Simulation summary

According to GGA-PBE, a neutral strontium vacancy in ordered Sr₀.₅Ca₀.₅Br₂ in R3̄m, #166 (vs. pure elements, 24 atoms/cell) has a formation energy of 7.96 eV.
At the GGA-PBEsol level, a neutral germanium-on-platinum antisite (site 3 of 5) in Pt₇PdGeSi₇ in Pm, #6 (vs. pure elements, 32 atoms/cell) shows a formation energy of 3.07 eV.
According to r²SCAN, a neutral Pd-on-Si antisite in Pd2Si in Pnma (24-atom cell, Pd-rich) has a formation energy of 0.34 eV.
At the GGA-PBEsol level, a neutral lanthanum vacancy in lanthanum oxyselenide (La₂O₂Se) in C2/m, #12 (+1% biaxial (101̄0) strain, 30-atom supercell, elemental reference states) shows a formation energy of 10.40 eV.
According to GGA-PBEsol, a neutral tungsten-on-molybdenum antisite (site 2 of 2) in ordered W₀.₅Mo₀.₅N in Cm, #8 (vs. pure elements, 24 atoms/cell) has a formation energy of 0.49 eV.
According to r²SCAN, a neutral Ru-on-Th antisite in ThRu2 in I41/amd (under +1% of biaxial strain in the (001) plane, 24-atom cell, Th-rich) has a formation energy of 2.82 eV.
At the LDA level, a neutral germanium vacancy (next to 1 Pb and 3 Si) in PbSiGe₂ in P3m1, #156 (vs. pure elements, 32 atoms/cell) (remark: doubtful: it includes the strain energy of another functional's geometry) shows a formation energy of 0.68 eV.
At the r2SCAN+rVV10 level, a neutral Sb-on-Bi antisite (next to 1 Se and 5 Te) in a sheet of Bi3SbSeSTe4 (20-atom cell, from the pure elements) (remark: doubtful: it includes the strain energy of another functional's geometry) shows a formation energy of 0.30 eV.
According to MACE-MPA-0 (machine-learned potential), a neutral silicon vacancy (site 1 of 6) in ordered Sn₀.₄Si₀.₆ in Cm, #8 (silicon-rich, 30 atoms/cell) has a formation energy of -0.62 eV.
According to PBEsol+D3, a neutral Sb vacancy (site 2 of 3) in BiSb3Te6 in Cm (30-atom cell, from the pure elements) (remark: doubtful: it includes the strain energy of another functional's geometry) has a formation energy of 1.95 eV.
At the GGA-PBEsol level, a neutral Ga-on-Sb antisite (next to 2 Al and 2 Ga) in Ga7AlP6Sb2 in Pm (32-atom cell, from the pure elements) shows a formation energy of 1.17 eV.
At the PBEsol+D3 level, a neutral N vacancy (next to 1 Ga and 3 In) in InGaN2 in P3m1 (36-atom cell, from the pure elements) (remark: doubtful: it includes the strain energy of another functional's geometry) shows a formation energy of 1.76 eV.
At the GGA-PBEsol level, a neutral tin vacancy in Zn₂SnGeO₆ in R3, #146 (vs. pure elements, 40 atoms/cell) shows a formation energy of 9.33 eV.
According to PET-MAD-S 1.6 (machine-learned potential), a neutral Lu-on-Ru antisite in LuRu2Si2 in I4/mmm (25-atom cell, from the pure elements) has a formation energy of 2.55 eV.
At the GGA-PBEsol level, a neutral nitrogen vacancy (next to 3 Si) in HfSi₅N₈ in I4̄, #82 (vs. pure elements, 28 atoms/cell) (remark: doubtful) shows a formation energy of 4.94 eV.
At the rSCAN level, a neutral aluminum vacancy (site 3 of 4) in Ta₃Al₅ in Pmmm, #47 (aluminum-rich, 32 atoms/cell) (remark: doubtful: it includes the strain energy of another functional's geometry) shows a formation energy of 1.52 eV.